Relaxed structures from a DFT study of C on Te's site beside a vacancy of Te in the same plane in free-standing monolayer 2H-MoTe2

They can include metastable forms and reference structures, such as a clean host or a free molecule. Learned potentials proposed many of the starting structures, and made any amorphous part.

A slab (CMo36Te70, charge +2), relaxed in r2SCAN+rVV10:
107
Lattice="21.2375 0 0 -10.6187 18.3922 0 0 0 20" pbc="T T F"
Te 0.201 1.959 7.959
Te -8.622 17.208 8.072
Te 3.677 2.012 8.183
Te 17.472 1.975 8.216
Te -0.044 8.22 8.248
Te 5.155 17.287 8.24
Te 14.078 2.034 8.317
Te 7.124 2.069 8.347
Te -3.502 8.209 8.262
Te 12.376 11.238 8.344
Te -7.027 14.237 8.317
Te -3.502 14.287 8.335
Te 7.074 14.328 8.345
Te 10.615 14.32 8.307
Te -5.205 17.339 8.294
Te -1.739 17.367 8.34
Te 8.813 17.502 8.304
Te 10.615 2.073 8.377
Te 1.578 5.127 8.426
Te 5.263 5.137 8.352
Te 8.842 5.14 8.364
Te 12.401 5.138 8.378
Te 16.04 5.176 8.424
Te 3.504 8.177 8.363
Te 7.059 8.181 8.381
Te 10.611 8.186 8.379
Te 14.163 8.198 8.357
Te -5.298 11.219 8.358
Te -1.762 11.249 8.367
Te 1.769 11.225 8.375
Te 5.308 11.233 8.363
Te 8.838 11.249 8.363
Te 0.005 14.297 8.358
Te 3.517 14.27 8.367
Te 1.73 17.365 8.37
Mo 19.564 1.522 9.919
Mo -10.231 18.289 9.865
Mo 1.843 2.838 9.995
Mo -7.041 18.383 10.018
Mo 7.117 0.005 10.126
Mo 5.281 3.048 10.105
Mo 15.822 3.037 10.115
Te -1.754 4.311 10.078
Mo 3.479 6.144 10.139
Mo -3.294 6.374 10.128
Mo -0.287 6.402 10.121
Mo 14.155 12.236 10.141
Mo 10.622 12.299 10.136
Mo -8.808 15.344 10.063
Mo -5.283 15.308 10.111
Mo 5.29 15.345 10.141
Mo 8.872 15.408 10.083
Mo 6.768 18.306 10.089
Mo 3.531 18.385 10.147
Mo 10.6 0.014 10.164
Mo 8.849 3.107 10.164
Mo 12.404 3.08 10.17
Mo 7.053 6.124 10.163
Mo 10.612 6.14 10.173
Mo 14.172 6.192 10.157
Mo -5.262 9.168 10.154
Mo -1.77 9.164 10.15
Mo 1.704 9.159 10.16
Mo 5.274 9.2 10.17
Mo 8.839 9.214 10.168
Mo 12.396 9.22 10.162
Mo 3.545 12.237 10.167
Mo -3.539 12.262 10.151
Mo 0.005 12.261 10.164
Mo 7.073 12.288 10.153
Mo -1.761 15.329 10.151
Mo 1.759 15.316 10.163
C 0.285 1.834 10.579
Te 8.944 17.64 11.704
Te 1.533 4.989 11.758
Te 16.071 5.15 11.84
Te 3.521 1.983 11.899
Te 17.642 2.004 11.871
Te 7.063 2.056 11.924
Te 5.237 5.092 11.927
Te -5.309 11.233 11.942
Te -1.773 11.241 11.946
Te 8.852 11.277 11.946
Te -7.073 14.308 11.899
Te -3.539 14.31 11.942
Te 3.538 14.287 11.95
Te 7.123 14.378 11.909
Te 10.632 14.391 11.887
Te -8.761 17.392 11.879
Te -5.299 17.373 11.876
Te 1.747 17.372 11.95
Te 14.138 2.035 11.977
Te 10.611 2.069 11.959
Te 8.831 5.133 11.974
Te 12.415 5.139 11.96
Te 3.49 8.144 11.956
Te -3.5 8.187 12.025
Te -0.046 8.172 12.041
Te 7.057 8.175 11.957
Te 10.617 8.194 11.96
Te 14.172 8.199 11.961
Te 1.766 11.218 11.954
Te 5.319 11.244 11.968
Te 12.375 11.267 11.953
Te -0.006 14.304 11.963
Te 5.22 17.318 12.016
Te -1.776 17.373 11.957

A slab (CMo36Te70), relaxed in r2SCAN+rVV10:
107
Lattice="21.2375 0 0 -10.6187 18.3922 0 0 0 20" pbc="T T F"
Te -0.017 2.02 7.95
Te -1.809 5.141 8.02
Te 17.724 2.06 8.239
Te 3.577 2.036 8.284
Te 1.72 5.149 8.256
Te 15.935 5.147 8.317
Te -3.568 8.172 8.303
Te 0.008 8.166 8.293
Te -8.832 17.342 8.316
Te 8.824 17.345 8.316
Te 7.097 2.053 8.412
Te 10.632 2.06 8.442
Te 14.181 2.065 8.404
Te 5.274 5.123 8.418
Te 12.381 5.12 8.43
Te 3.531 8.162 8.417
Te 14.137 8.176 8.408
Te -5.318 11.237 8.399
Te 1.779 11.239 8.412
Te 12.375 11.233 8.438
Te -1.765 11.256 8.373
Te -7.07 14.288 8.397
Te -3.527 14.307 8.405
Te 0.017 14.314 8.42
Te 3.548 14.305 8.443
Te 7.068 14.288 8.431
Te 10.607 14.289 8.401
Te -5.277 17.359 8.367
Te -1.747 17.379 8.421
Te 1.786 17.383 8.429
Te 5.314 17.376 8.392
Te 8.833 5.119 8.46
Te 7.063 8.169 8.463
Te 10.6 8.172 8.462
Te 5.304 11.224 8.461
Te 8.833 11.226 8.458
Mo -1.633 3.153 9.847
Mo 1.616 2.998 9.932
Mo -0.027 0.136 9.992
Mo -0.196 6.035 9.959
Mo -3.394 6.07 9.987
Mo 3.532 0.014 10.106
Mo 17.749 0.074 10.115
Mo 16.06 3.11 10.1
Mo -1.774 9.143 10.093
Mo 7.074 0.002 10.195
Mo 10.636 0.011 10.225
Mo 14.199 0.025 10.202
Mo 5.264 3.056 10.161
Mo 8.844 3.067 10.234
Mo 12.426 3.084 10.219
Mo 3.418 6.089 10.167
Mo 7.035 6.123 10.245
Mo 10.622 6.128 10.25
Mo 14.197 6.131 10.187
Mo -5.296 9.169 10.168
Mo 1.735 9.159 10.171
Mo 5.278 9.169 10.248
Mo 12.391 9.192 10.234
Mo -3.538 12.247 10.185
Mo 0 12.249 10.195
Mo -7.076 12.258 10.209
Mo 3.529 12.253 10.236
Mo 7.074 12.263 10.25
Mo 10.61 12.269 10.23
Mo -8.856 15.341 10.159
Mo -5.312 15.333 10.185
Mo -1.763 15.328 10.208
Mo 1.781 15.338 10.225
Mo 5.329 15.354 10.219
Mo 8.855 15.362 10.179
Mo 8.832 9.191 10.262
C -0.057 2.085 10.576
Te 18.007 2.234 11.826
Te 1.432 4.949 11.821
Te 3.356 2.072 11.853
Te 16.125 5.123 11.889
Te -3.463 8.041 11.885
Te -0.088 7.997 11.866
Te -1.772 11.161 11.944
Te -8.923 17.485 11.863
Te 8.917 17.514 11.898
Te 7.024 2.045 11.988
Te 10.646 2.057 12.015
Te 14.295 2.102 11.95
Te 5.19 5.076 11.98
Te 8.826 5.103 12.034
Te 12.447 5.115 12.016
Te 3.452 8.107 11.994
Te 10.625 8.171 12.043
Te 14.2 8.158 11.996
Te -5.289 11.205 11.981
Te 1.736 11.188 11.994
Te 5.288 11.228 12.037
Te 12.397 11.249 12.018
Te 8.848 11.251 12.045
Te -7.092 14.333 11.978
Te -3.546 14.295 11.982
Te 0 14.291 12
Te 3.555 14.32 12.016
Te 7.103 14.351 12.011
Te 10.623 14.355 11.987
Te -5.356 17.397 11.957
Te -1.776 17.377 12
Te 1.809 17.397 12.008
Te 5.395 17.451 11.969
Te 7.044 8.155 12.05

A slab (CMo36Te70, net moment 2 μB), relaxed in r2SCAN+rVV10:
107
Lattice="21.2375 0 0 -10.6187 18.3922 0 0 0 20" pbc="T T F"
Te 0.016 1.995 7.939
Te -1.795 5.106 8.244
Te 3.568 2.038 8.332
Te 17.707 2.044 8.303
Te 1.751 5.142 8.276
Te -3.57 8.21 8.31
Te 0.013 8.177 8.33
Te -8.818 17.335 8.326
Te 8.831 17.359 8.35
Te 7.094 2.052 8.43
Te 14.175 2.058 8.44
Te 5.286 5.121 8.428
Te 12.379 5.118 8.449
Te 15.917 5.128 8.353
Te 3.528 8.164 8.449
Te 14.147 8.18 8.441
Te -5.316 11.249 8.42
Te -1.761 11.249 8.419
Te 1.781 11.243 8.432
Te 12.379 11.238 8.445
Te -7.066 14.294 8.42
Te -3.523 14.307 8.423
Te 0.017 14.314 8.441
Te 7.074 14.298 8.445
Te 10.613 14.294 8.41
Te -5.273 17.36 8.384
Te -1.747 17.378 8.447
Te 5.31 17.373 8.413
Te 10.628 2.057 8.459
Te 8.836 5.117 8.475
Te 7.066 8.172 8.471
Te 10.605 8.175 8.469
Te 5.307 11.231 8.47
Te 8.837 11.232 8.47
Te 3.548 14.306 8.465
Te 1.785 17.381 8.452
Mo -1.53 2.982 9.944
Mo 0.024 0.149 10.022
Mo 1.598 3.015 9.976
Mo -0.077 6.075 10.025
Mo -3.494 6.187 10.052
Mo -1.779 9.13 10.142
Mo -7.082 18.385 10.131
Mo 7.071 0.005 10.216
Mo 10.637 0.012 10.248
Mo 14.193 0.012 10.231
Mo 17.73 0.046 10.154
Mo 5.277 3.066 10.187
Mo 12.409 3.082 10.243
Mo 16.017 3.105 10.161
Mo 3.452 6.079 10.197
Mo 14.184 6.125 10.215
Mo -5.276 9.192 10.2
Mo 1.73 9.177 10.206
Mo 12.385 9.204 10.247
Mo -7.079 12.26 10.227
Mo -3.544 12.259 10.212
Mo 0.013 12.256 10.223
Mo 10.619 12.275 10.24
Mo -8.858 15.342 10.178
Mo -5.301 15.337 10.206
Mo -1.762 15.323 10.231
Mo 1.776 15.337 10.248
Mo 5.33 15.353 10.239
Mo 8.868 15.354 10.196
Mo 8.842 3.063 10.251
Mo 7.038 6.126 10.256
Mo 10.622 6.135 10.262
Mo 5.29 9.181 10.261
Mo 8.837 9.191 10.269
Mo 3.534 12.25 10.254
Mo 7.075 12.27 10.259
C -0.003 2.032 10.748
Te 3.362 2.066 11.868
Te 17.959 2.182 11.857
Te 1.524 4.962 11.887
Te 16.072 5.135 11.938
Te -0.062 8.03 11.919
Te -8.907 17.472 11.902
Te 8.936 17.503 11.912
Te 7.028 2.046 12.013
Te 10.635 2.055 12.041
Te 14.254 2.085 11.991
Te 5.218 5.079 12.011
Te 8.829 5.106 12.044
Te 12.428 5.118 12.038
Te -3.486 8.102 11.966
Te 3.473 8.117 12.008
Te 14.193 8.171 12.006
Te -5.297 11.226 12.01
Te -1.768 11.176 11.968
Te 1.749 11.204 12.027
Te 8.852 11.254 12.048
Te 12.394 11.255 12.036
Te -7.089 14.336 11.994
Te -3.544 14.302 12.011
Te 0.001 14.296 12.029
Te 3.556 14.317 12.033
Te 7.111 14.35 12.026
Te 10.629 14.351 12.007
Te -5.349 17.394 11.984
Te -1.777 17.377 12.019
Te 1.802 17.391 12.036
Te 5.383 17.429 12.006
Te 7.053 8.161 12.061
Te 10.624 8.177 12.056
Te 5.299 11.234 12.052

A slab (CMo36Te70, net moment 4 μB), relaxed in r2SCAN+rVV10:
107
Lattice="21.2375 0 0 -10.6187 18.3922 0 0 0 20" pbc="T T F"
Te 0.027 1.976 7.939
Te 1.824 5.096 8.194
Te 3.569 2.026 8.344
Te 17.689 2.028 8.3
Te 15.86 5.098 8.292
Te -3.554 8.244 8.33
Te 0 8.247 8.314
Te -8.811 17.324 8.326
Te 7.1 2.043 8.427
Te -1.773 5.104 8.408
Te 5.308 5.113 8.425
Te 3.538 8.161 8.434
Te 14.143 8.174 8.439
Te -5.319 11.257 8.426
Te -1.764 11.285 8.404
Te 1.788 11.261 8.431
Te -7.066 14.296 8.42
Te -3.524 14.313 8.431
Te 0.018 14.32 8.445
Te 7.076 14.297 8.447
Te 10.613 14.292 8.415
Te -5.267 17.355 8.386
Te -1.746 17.378 8.448
Te 5.306 17.362 8.41
Te 8.832 17.363 8.366
Te 10.625 2.05 8.457
Te 14.169 2.046 8.453
Te 8.841 5.11 8.474
Te 12.372 5.114 8.46
Te 7.075 8.171 8.466
Te 10.602 8.174 8.468
Te 5.311 11.233 8.469
Te 8.84 11.233 8.468
Te 12.379 11.236 8.454
Te 3.551 14.312 8.459
Te 1.78 17.376 8.454
Mo 0.05 0.148 10.027
Mo -1.545 2.883 9.964
Mo 1.596 3.015 9.982
Mo 0.144 6.12 9.986
Mo 17.564 6.157 10.045
Mo -7.076 18.367 10.135
Mo 7.075 0.001 10.22
Mo 17.705 0.045 10.16
Mo 5.292 3.059 10.184
Mo 12.397 3.072 10.247
Mo 16.011 3.123 10.165
Mo 3.45 6.06 10.176
Mo 14.203 6.112 10.217
Mo -5.297 9.195 10.2
Mo -1.775 9.218 10.163
Mo 1.744 9.184 10.189
Mo 12.384 9.191 10.249
Mo -7.078 12.27 10.232
Mo -3.534 12.263 10.219
Mo 0.003 12.261 10.225
Mo 10.615 12.272 10.244
Mo -8.855 15.337 10.184
Mo -5.303 15.337 10.212
Mo -1.76 15.33 10.237
Mo 5.329 15.349 10.241
Mo 8.868 15.348 10.2
Mo 3.574 18.385 10.234
Mo 10.634 0.01 10.252
Mo 8.844 3.056 10.254
Mo 7.052 6.127 10.254
Mo 10.614 6.138 10.266
Mo 5.294 9.173 10.253
Mo 8.839 9.194 10.269
Mo 3.541 12.265 10.251
Mo 7.079 12.266 10.26
Mo 1.781 15.334 10.251
C 0.013 2.017 10.787
Te 3.371 2.054 11.862
Te 17.927 2.158 11.884
Te 1.57 4.948 11.926
Te -3.498 8.11 11.945
Te -0.043 8.057 11.911
Te -8.898 17.462 11.913
Te 8.938 17.505 11.901
Te 7.03 2.041 12.018
Te 10.63 2.05 12.049
Te 14.248 2.072 11.984
Te 5.224 5.079 11.998
Te 8.829 5.101 12.048
Te 12.424 5.116 12.033
Te 16.03 5.105 12.003
Te 3.474 8.103 11.988
Te 14.189 8.162 12.009
Te -5.301 11.23 12.012
Te -1.768 11.224 12.003
Te 1.758 11.206 12.017
Te 5.3 11.229 12.047
Te 12.394 11.25 12.035
Te -7.09 14.338 12.004
Te -3.545 14.309 12.017
Te 0.005 14.3 12.032
Te 3.559 14.318 12.04
Te 7.112 14.346 12.029
Te 10.628 14.348 12.011
Te -5.343 17.391 11.992
Te -1.776 17.378 12.027
Te 1.798 17.385 12.041
Te 5.377 17.416 12.017
Te 7.054 8.161 12.059
Te 10.62 8.177 12.061
Te 8.851 11.253 12.054

A slab (CMo36Te70), relaxed in r2SCAN+rVV10:
107
Lattice="21.2375 0 0 -10.6187 18.3922 0 0 0 20" pbc="T T F"
Te 0.184 1.946 7.954
Te -8.624 17.204 8.083
Te 3.655 2 8.196
Te 14.073 2.021 8.31
Te 17.482 1.968 8.252
Te 7.114 2.055 8.329
Te 5.236 5.125 8.347
Te -3.486 8.248 8.258
Te -0.054 8.26 8.251
Te 12.384 11.235 8.341
Te -7.018 14.24 8.305
Te -3.499 14.29 8.327
Te 7.071 14.331 8.34
Te 10.614 14.322 8.307
Te -5.197 17.328 8.275
Te 5.156 17.282 8.26
Te -1.74 17.362 8.329
Te 8.817 17.494 8.312
Te 10.608 2.061 8.364
Te 1.509 5.14 8.426
Te 8.839 5.131 8.361
Te 12.428 5.124 8.376
Te 3.49 8.171 8.364
Te 7.054 8.177 8.372
Te 10.621 8.178 8.373
Te 14.188 8.182 8.361
Te -5.294 11.227 8.357
Te 1.769 11.236 8.371
Te 5.307 11.235 8.363
Te 8.841 11.247 8.357
Te -1.759 11.28 8.358
Te 0.005 14.303 8.351
Te 3.511 14.272 8.358
Te 1.725 17.357 8.36
Te 16.132 5.164 8.467
Mo -10.252 18.316 9.86
Mo 19.582 1.569 9.975
Mo 1.795 2.856 9.983
Mo -7.013 18.338 10.007
Mo 5.292 3.038 10.091
Mo 15.798 2.998 10.131
Mo 8.838 3.086 10.148
Te -1.755 4.336 10.119
Mo 3.442 6.132 10.127
Mo 7.039 6.123 10.147
Mo -3.216 6.454 10.143
Mo -0.329 6.457 10.128
Mo 14.162 12.245 10.134
Mo -3.533 12.276 10.148
Mo 7.077 12.288 10.147
Mo 10.625 12.291 10.128
Mo -8.789 15.33 10.054
Mo -5.271 15.309 10.101
Mo -1.761 15.33 10.143
Mo 5.272 15.325 10.138
Mo 8.865 15.411 10.076
Mo 6.798 18.31 10.088
Mo -3.502 18.387 10.113
Mo 3.501 18.368 10.144
Mo 10.594 0.004 10.153
Mo 12.388 3.059 10.157
Mo 10.623 6.132 10.159
Mo 14.206 6.173 10.153
Mo -5.25 9.186 10.153
Mo -1.767 9.227 10.155
Mo 1.703 9.183 10.157
Mo 5.272 9.195 10.16
Mo 8.839 9.207 10.156
Mo 12.407 9.214 10.153
Mo 3.539 12.245 10.161
Mo 0.005 12.277 10.16
Mo 1.752 15.315 10.157
C 0.275 1.844 10.647
Te 1.481 4.996 11.748
Te 8.955 17.631 11.705
Te 16.139 5.148 11.812
Te 3.508 1.977 11.86
Te 7.055 2.045 11.912
Te 17.6 2.001 11.884
Te 10.598 2.059 11.945
Te 5.216 5.082 11.904
Te 8.827 5.123 11.945
Te 12.432 5.124 11.939
Te 3.482 8.134 11.939
Te 7.054 8.167 11.941
Te 10.623 8.184 11.942
Te 14.189 8.184 11.947
Te -5.308 11.246 11.935
Te 8.855 11.27 11.933
Te 12.381 11.262 11.938
Te -7.064 14.312 11.894
Te -3.538 14.319 11.936
Te 3.53 14.288 11.948
Te 7.121 14.379 11.904
Te 10.633 14.391 11.872
Te -8.755 17.383 11.854
Te -5.291 17.366 11.872
Te -1.779 17.372 11.946
Te 1.735 17.365 11.945
Te 14.105 2.019 11.982
Te -3.487 8.239 12.044
Te -0.051 8.218 12.046
Te 1.768 11.231 11.95
Te 5.319 11.242 11.952
Te -1.769 11.282 11.954
Te -0.008 14.313 11.958
Te 5.215 17.313 11.994

A slab (CMo36Te70, charge +1, net moment 1 μB), relaxed in r2SCAN+rVV10:
107
Lattice="21.2375 0 0 -10.6187 18.3922 0 0 0 20" pbc="T T F"
Te 0.194 1.972 7.961
Te -8.628 17.214 8.078
Te 3.668 2.019 8.185
Te 17.463 1.967 8.228
Te 14.05 2.006 8.294
Te 7.112 2.067 8.342
Te -3.488 8.241 8.254
Te -0.044 8.239 8.251
Te 12.385 11.234 8.342
Te -7.029 14.241 8.313
Te -3.51 14.292 8.334
Te 7.072 14.33 8.344
Te 10.614 14.322 8.308
Te -5.213 17.341 8.291
Te 5.139 17.279 8.254
Te -1.753 17.366 8.339
Te 8.804 17.505 8.307
Te 10.601 2.065 8.378
Te 1.572 5.146 8.421
Te 5.264 5.139 8.354
Te 8.849 5.135 8.365
Te 12.423 5.12 8.376
Te 3.509 8.184 8.36
Te 7.067 8.181 8.379
Te 10.627 8.177 8.38
Te 14.187 8.18 8.362
Te -5.298 11.226 8.357
Te 1.768 11.231 8.376
Te 5.312 11.237 8.365
Te 8.846 11.247 8.361
Te -1.762 11.271 8.361
Te -0.005 14.3 8.356
Te 3.508 14.27 8.367
Te 1.709 17.352 8.364
Te 16.115 5.159 8.464
Mo 19.557 1.538 9.925
Mo -10.247 18.301 9.864
Mo 1.836 2.863 9.987
Mo -7.039 18.384 10.016
Mo 7.106 0.006 10.125
Mo 5.278 3.048 10.104
Mo 15.76 2.977 10.119
Te -1.763 4.324 10.078
Mo 3.478 6.154 10.136
Mo -3.223 6.439 10.131
Mo -0.293 6.421 10.121
Mo 14.157 12.242 10.139
Mo 10.629 12.295 10.133
Mo -8.805 15.344 10.06
Mo -5.289 15.313 10.109
Mo 5.279 15.33 10.141
Mo 8.869 15.411 10.081
Mo 6.769 18.306 10.088
Mo 3.491 18.359 10.147
Mo 10.585 0.004 10.162
Mo 8.834 3.099 10.161
Mo 12.392 3.061 10.166
Mo 7.06 6.126 10.159
Mo 10.628 6.128 10.168
Mo 14.194 6.169 10.154
Mo -5.247 9.183 10.153
Mo -1.76 9.204 10.151
Mo 1.713 9.167 10.159
Mo 5.281 9.199 10.167
Mo 8.848 9.211 10.164
Mo 12.412 9.217 10.158
Mo 3.543 12.24 10.166
Mo -3.54 12.272 10.151
Mo 0 12.271 10.163
Mo 7.081 12.289 10.151
Mo -1.772 15.331 10.151
Mo 1.744 15.312 10.163
C 0.292 1.839 10.576
Te 8.938 17.639 11.702
Te 1.53 5.006 11.756
Te 16.136 5.138 11.799
Te 3.509 1.99 11.891
Te 17.63 2.005 11.86
Te 7.051 2.055 11.925
Te 5.239 5.096 11.919
Te 14.193 8.181 11.95
Te -5.31 11.24 11.939
Te 8.86 11.273 11.941
Te 12.382 11.261 11.948
Te -7.076 14.311 11.898
Te -3.549 14.316 11.941
Te 3.528 14.286 11.95
Te 7.122 14.379 11.907
Te 10.631 14.391 11.88
Te -8.766 17.395 11.869
Te -5.307 17.375 11.876
Te 14.105 2.008 12.001
Te 10.597 2.062 11.953
Te 8.839 5.129 11.965
Te 12.436 5.122 11.952
Te 3.496 8.15 11.954
Te -3.486 8.221 12.037
Te -0.044 8.192 12.039
Te 7.066 8.175 11.952
Te 10.632 8.185 11.95
Te 1.766 11.224 11.951
Te 5.324 11.246 11.961
Te -1.773 11.265 11.952
Te -0.017 14.307 11.963
Te 5.204 17.312 12.003
Te -1.79 17.373 11.955
Te 1.724 17.359 11.955

A slab (CMo36Te70, charge +1, net moment 1 μB), relaxed in r2SCAN+rVV10:
107
Lattice="21.2375 0 0 -10.6187 18.3922 0 0 0 20" pbc="T T F"
Te -0.021 2.042 7.978
Te -1.821 5.152 7.983
Te 1.731 5.157 8.21
Te 3.566 2.047 8.278
Te 17.738 2.082 8.254
Te 15.931 5.149 8.293
Te -3.579 8.175 8.269
Te 0.003 8.166 8.262
Te -1.768 11.257 8.34
Te -8.828 17.332 8.274
Te 8.821 17.344 8.291
Te -5.281 17.365 8.341
Te 7.093 2.059 8.387
Te 10.631 2.065 8.415
Te 14.184 2.073 8.387
Te 5.272 5.124 8.393
Te 8.832 5.119 8.432
Te 12.379 5.121 8.406
Te 3.532 8.163 8.387
Te 7.062 8.166 8.43
Te 10.596 8.169 8.427
Te 14.131 8.173 8.378
Te -5.322 11.238 8.362
Te 1.779 11.241 8.377
Te 5.303 11.224 8.425
Te 8.831 11.222 8.424
Te 12.372 11.227 8.4
Te -7.074 14.284 8.368
Te -3.529 14.31 8.37
Te 0.018 14.32 8.388
Te 3.551 14.31 8.414
Te 7.069 14.287 8.401
Te 10.603 14.281 8.366
Te -1.75 17.387 8.397
Te 1.791 17.392 8.406
Te 5.32 17.385 8.372
Mo 1.618 3.055 9.927
Mo -1.62 3.225 9.867
Mo -0.193 6.008 9.918
Mo -0.012 0.092 9.983
Mo -3.406 6.076 9.966
Mo 3.514 0.004 10.084
Mo 17.759 0.071 10.107
Mo 5.264 3.061 10.145
Mo 16.054 3.125 10.093
Mo 3.414 6.089 10.143
Mo -1.782 9.139 10.06
Mo 1.733 9.159 10.138
Mo 15.935 9.173 10.137
Mo 12.37 15.341 10.128
Mo 7.066 0.011 10.17
Mo 10.637 0.019 10.2
Mo 14.207 0.032 10.183
Mo 8.843 3.069 10.21
Mo 12.422 3.088 10.199
Mo 7.032 6.124 10.218
Mo 10.619 6.132 10.223
Mo 14.197 6.131 10.164
Mo 5.279 9.171 10.216
Mo 8.831 9.187 10.23
Mo 12.383 9.191 10.202
Mo -3.544 12.249 10.151
Mo 0 12.251 10.161
Mo 3.53 12.252 10.203
Mo 7.072 12.261 10.217
Mo 10.611 12.265 10.196
Mo 14.156 12.251 10.175
Mo -5.313 15.335 10.155
Mo -1.766 15.328 10.178
Mo 1.781 15.342 10.197
Mo 5.336 15.358 10.193
Mo 8.86 15.356 10.153
C -0.069 2.024 10.483
Te 3.357 2.073 11.825
Te 18.009 2.244 11.81
Te 1.43 4.969 11.821
Te -0.093 7.988 11.823
Te 14.286 2.108 11.937
Te 16.117 5.139 11.879
Te -3.473 8.054 11.855
Te -1.775 11.163 11.909
Te -7.095 14.327 11.944
Te -5.358 17.394 11.932
Te -8.915 17.462 11.862
Te 8.921 17.494 11.891
Te 7.027 2.05 11.97
Te 10.642 2.06 11.996
Te 5.189 5.086 11.961
Te 8.825 5.107 12.009
Te 12.44 5.12 11.993
Te 3.452 8.116 11.965
Te 7.043 8.158 12.022
Te 10.621 8.173 12.017
Te 14.193 8.165 11.968
Te -5.293 11.209 11.951
Te 1.734 11.19 11.963
Te 5.287 11.228 12.007
Te 8.846 11.247 12.012
Te 12.394 11.245 11.989
Te -3.548 14.294 11.953
Te -0.001 14.292 11.971
Te 3.555 14.319 11.986
Te 7.104 14.343 11.985
Te 10.622 14.341 11.961
Te -1.778 17.378 11.971
Te 1.809 17.399 11.983
Te 5.394 17.447 11.954

A slab (CMo36Te70, charge +1, net moment 3 μB), relaxed in r2SCAN+rVV10:
107
Lattice="21.2375 0 0 -10.6187 18.3922 0 0 0 20" pbc="T T F"
Te 0.05 1.975 7.954
Te 17.656 2.015 8.186
Te 0.012 8.265 8.222
Te 3.598 2.026 8.283
Te -1.78 5.12 8.303
Te 1.763 5.113 8.266
Te 15.916 5.148 8.34
Te -3.578 8.2 8.317
Te -8.815 17.31 8.295
Te 8.808 17.326 8.299
Te 7.102 2.052 8.412
Te 10.63 2.061 8.441
Te 14.176 2.07 8.428
Te 5.293 5.12 8.406
Te 12.376 5.123 8.431
Te 3.521 8.169 8.426
Te 14.143 8.176 8.435
Te -5.324 11.244 8.4
Te 5.303 11.229 8.441
Te 8.833 11.223 8.448
Te 12.374 11.228 8.43
Te -1.774 11.259 8.405
Te 1.781 11.259 8.415
Te -7.067 14.277 8.394
Te -3.528 14.31 8.405
Te 0.012 14.322 8.415
Te 3.541 14.308 8.437
Te 7.06 14.277 8.412
Te 10.607 14.281 8.392
Te -5.274 17.354 8.367
Te -1.747 17.381 8.424
Te 1.779 17.384 8.425
Te 5.301 17.363 8.387
Te 8.84 5.119 8.455
Te 7.061 8.171 8.455
Te 10.601 8.173 8.454
Mo 19.538 2.892 9.864
Mo -0.006 0.071 9.974
Mo 1.677 2.965 9.976
Mo -0.023 6.278 9.981
Mo 3.529 0.009 10.105
Mo 17.73 0.079 10.108
Mo 16.07 3.109 10.125
Mo -3.516 6.165 10.064
Mo -1.764 9.123 10.121
Mo 7.073 0.003 10.197
Mo 10.637 0.014 10.228
Mo 14.193 0.01 10.203
Mo 5.267 3.058 10.164
Mo 8.846 3.069 10.235
Mo 12.408 3.093 10.228
Mo 3.448 6.08 10.166
Mo 7.041 6.12 10.239
Mo 10.621 6.135 10.25
Mo 14.18 6.114 10.211
Mo -5.285 9.199 10.195
Mo 1.696 9.174 10.177
Mo 5.278 9.187 10.239
Mo 12.379 9.198 10.238
Mo -3.561 12.262 10.196
Mo 0.008 12.27 10.201
Mo 3.541 12.257 10.232
Mo 7.069 12.26 10.238
Mo 10.611 12.265 10.222
Mo 14.154 12.253 10.212
Mo -8.849 15.333 10.154
Mo -5.314 15.33 10.187
Mo -1.764 15.328 10.212
Mo 1.773 15.342 10.225
Mo 5.33 15.342 10.212
Mo 8.841 15.346 10.165
Mo 8.832 9.189 10.253
C 0.004 2.019 10.557
Te 1.501 4.976 11.828
Te 3.397 2.046 11.886
Te 17.95 2.163 11.898
Te 16.061 5.118 11.936
Te -3.493 8.111 11.943
Te -1.777 11.184 11.944
Te -8.915 17.463 11.866
Te 8.912 17.491 11.874
Te 7.03 2.046 11.992
Te 10.638 2.056 12.025
Te 14.276 2.092 11.952
Te 5.213 5.08 11.987
Te 8.827 5.107 12.034
Te 12.419 5.115 12.035
Te -0.065 8.093 11.966
Te 3.455 8.119 11.976
Te 7.042 8.161 12.041
Te 10.615 8.176 12.046
Te 14.184 8.169 11.999
Te -5.305 11.233 12.004
Te 1.749 11.211 11.995
Te 5.294 11.233 12.038
Te 8.845 11.25 12.034
Te 12.386 11.252 12.023
Te -7.095 14.329 11.981
Te -3.55 14.307 11.993
Te 0 14.304 12.012
Te 3.554 14.323 12.013
Te 7.101 14.339 12.007
Te 10.617 14.349 11.977
Te -5.356 17.392 11.959
Te -1.776 17.379 12.003
Te 1.804 17.395 12.015
Te 5.391 17.432 11.966
